According to NEVPT2, γ-Mg2GeO4 has a Ni(II) ³T2 crystal-field band energy of 1.163 eV, a d–d excitation energy to the ³T_1(F) state of nickel(II) of 1.96 eV and a Ni(II) ³T1(P) d–d band energy of 3.53 eV.